Simulation summary

vdW-DF-C09 predicts that ordered PbGe<sub>0.5</sub>Si<sub>0.5</sub> (R3m) has a density of states within about 0.2 eV of the Fermi energy of 0.223 states/eV per atom.